Computed values

the gas-phase reaction Zr(iPr)Cl3 → ZrHCl3 + propene was studied in ωB97M(2)//PBE0-D3(BJ) (remark: not checked against measurements), where its ΔH(298 K) of reaction equals 128.3 kJ mol⁻¹.
Al(N(CH₃)₂)2Cl on Al/Sc-terminated Al₃Sc(111) was studied in RPBE//rev-vdW-DF2 (remark: the same calculation in rev-vdW-DF2 missed its lab check), where its energy of adsorption (negative = exothermic) equals -0.58 eV and its formation energy relative to Al(s), CH₄(g), NH₃(g), HCl(g) and H₂(g) equals 2.61 eV.
Within DFT-r2SCAN, an Ir-site vacancy in Al3 Ir1 (P6₃/mmc) (remark: the crystal distorts easily, so it may depend on the cell) is found to have a relaxation volume in a 144-site supercell of -7.6 Å^3.
Within B2GP-PLYP-D3(BJ)//ωB97X-D3(BJ), Si(SiH₃)F₂⁻ formation by electron attachment to gas-phase Si(SiH₃)F₃ with loss of a neutral fluorine atom (remark: not checked against measurements) is found to have a thermochemical threshold E_th(0 K) of 4.93 eV.
Within DFT-PBEsol, ilmenite AgBiO₃ (r2SCAN structure) is found to have a G/A (ballistic) across (0001) of 0.0644 ×10¹⁵ S/m², a G/A (ballistic) across (101̄0) of 0.0548 ×10¹⁵ S/m², a G/A (ballistic) across (112̄0) of 0.0547 ×10¹⁵ S/m² and a G/A (ballistic) across (101̄1) of 0.0567 ×10¹⁵ S/m².
Within r2SCAN on r2SCAN+rVV10 geometries, a C atom (bonded to H, 2 C and Mo, and to Mo of the surface; C-C 1.43 to 1.48 Å, C-Mo 2.24 Å, C-surface Mo 2.32 Å) of intact adsorbed Mo(C6H6)2 on adsorbate-free Mo (110) facet (coverage 0.89 per nm²) (remark: partly dissociated, with a bond stretched by over 18%; at best metastable, as a reacted form is lower) is found to have a ground-state Bader charge of C of -0.34 e, a Bader charge of C with the core hole (hole charge included) of -1.28 e and an adsorbate Bader electron gain in the core-hole state (overstates charge transfer) of 0.86.
the reaction CH2CH(CH2)O* → CH2CH(CH)O* + H* on Rh(211) was studied in rev-vdW-DF2 (remark: not checked against measurements), where its reaction energy relative to isolated adsorbed species, without coadsorbate interactions equals -0.40 eV.
Within DFT-r2SCAN, an In atom (bonded to 4 O and 1 H; to 5 O without the defect; 2.01 Å from the defect) at an O vacancy holding one H (charge +1; as H on metal; the missing O was bonded to 1 In and 2 Zn; nearest metals Zn at 2.0 Å, In at 2.1 Å, Zn at 2.3 Å, Ga at 2.8 Å and Ga at 3.0 Å) in InGaZnO₄ in the amorphous state (remark: not checked against measurements; a learned potential made the glass; without the cell's charged background, about 0.2 eV higher per unit of positive charge; with the core hole its sign may differ) is found to have an initial-state In 1s binding energy relative to the average for indium in the defect-free film of 0.60 eV and a change in the atom's initial-state In 1s binding energy on introducing the defect of 0.48 eV.